Simulation summary

Compound, Symmetry, System, Functional, Remark, Result
Ti₂Co₃Al₃, P4mm, "Pb_Al (12-fold site), sublattice concentration 1/12", WC, -, electronic DOS in a window of about ±0.4 eV centered on the Fermi energy 0.659 states/eV per atom
Mg₃Y₂Au₄, -, "thin film exposing the (101̄0) face, roughly 8 angstroms thick, using the ordered phase's crystallographic axes, outermost gold atoms replaced by palladium", HSE12, -, electronic DOS in a window of about ±0.2 eV centered on the Fermi energy 0.393 states/eV per atom
La7YCo3, P3, "neutral Y-on-La antisite (site 3 of 3), 33-atom cell, from the pure elements", PBEsol, -, defect formation energy 0.00 eV
Hf₂ZrS₃Se₃, P31m, "2D sheet, 3-layer-thick film", rev-vdW-DF2, -, hole effective mass (harmonic mean over directions) 0.209 m_0
RhAg₂Zn₅, I4/mmm, -, PBEsol, -, formation energy per atom -0.19 eV per atom
NbNiAl₂(100), I4̄m2, 7.5 Å thin film, LDA, -, electronic DOS in a window of about ±0.2 eV centered on the Fermi energy 0.894 states/eV per atom
HfNbWC₃(112̄0), P3m1, 9.5 Å thin film, HSE06, doubtful: it includes the strain energy of another functional's geometry, E_surf 3.08 J m⁻²
LiFePO₄, Cmcm, "Ga_Fe, sublattice concentration 1/4", WC, -, calculated largest gap near EF 0.794 eV; calculated ε(lowest unoccupied) − ε(highest occupied) 0.000 eV
ordered Hg₀.₅Zn₀.₅S, -, "thin film exposing the (100) face, roughly 10 angstroms thick, using the ordered phase's crystallographic axes, outermost sulfur atoms replaced by selenium", PBEsol, -, ionisation energy 5.65 eV
Pd₆SnSb₂(101̄0), P6̄2m, 6.4 Å thin film, HSE06, -, calculated band gap Eg 0.00 eV
ilmenite-type ZnSiO₃, R3̄, "Sb_Si, sublattice concentration 1/8", DD-RSH-CAM, -, calculated largest gap near EF 3.737 eV; calculated ε(lowest unoccupied) − ε(highest occupied) 2.318 eV; net μ_spin per cell 1 μ_B; maximum local spin moment 0.201 μ_B
K₃ZrNb₂O₉, P3̄m1, "neutral Nᵢ, supercell size: 30 atoms", r²SCAN, "doubtful: the average over energy may be far from the value at the Fermi level itself, and can even change the other way", electronic DOS in a window of about ±0.4 eV centered on the Fermi energy 0.093 states/eV per atom